{"formula": "monoclinic hafnium dioxide", "sg": "P2₁/c, #14", "case": "W substitutional on Hf (W_{Hf}), net spin 2 μB at charge 0 and 3 μB at charge -1", "xc": "HSE06", "remark": "such values missed their lab check", "reorganization energy in charge state 0, from the optimized geometry of charge state -1 [eV]": 1.40, "S_HR in charge state 0, from the geometry of charge state -1": 38, "effective phonon energy ħΩ in charge state 0, along the 0/-1 configuration coordinate [meV]": 32, "effective phonon energy ħΩ in charge state -1, along the 0/-1 configuration coordinate [meV]": 25}